Formula  Symmetry  Functional  Remark  Result
LaBiRuO5  #12  r2SCAN+rVV10  -  enthalpy of formation -2.07 eV atom⁻¹
Cu2ZrO4  #3  r2SCAN  -  maximum local magnetic moment 0.60 Bohr magnetons; net magnetization 0.00 T; ferromagnetic stabilization energy relative to the lowest competing magnetic order -50 meV per magnetic atom
MgBe6C2N2  #166  AFQMC on cohesion (against r2SCAN)  -  AFQMC correction to E_coh -0.24 eV atom⁻¹
CaMnGeO5  #15  HSE06  -  calculated smallest direct gap 3.22 eV
Li3La3As4  I-43d  r2SCAN  -  V/N 21.8 Å³/atom
ZnTi2GeS6  Pm  r2SCAN+rVV10  -  magnetic moment per atom 0.00 Bohr magnetons per atom
Co4NiIr5  #13  r2SCAN  -  enthalpy of formation 0.04 eV atom⁻¹
NiCo3S4  #111  r2SCAN+rVV10  the magnetic order is undecided  magnetic moment per atom 0.00 Bohr magnetons per atom
HfP2Se7  Fmmm  r2SCAN+rVV10  -  magnetic moment per atom 0.00 Bohr magnetons per atom
Ti2Te3  #167  r2SCAN+rVV10  -  enthalpy of formation -0.84 eV atom⁻¹
Rb7Li5Cd3Mn2Fe2Se14  Cm  r2SCAN+rVV10  -  crystallographic density Dx 4.42 g/cm³; energy above the convex hull of competing phases 27 meV atom⁻¹; crystal binding energy relative to isolated atoms 3.34 eV atom⁻¹
Hf2V5Ni3  #164  r2SCAN  -  V/N 14.4 Å³/atom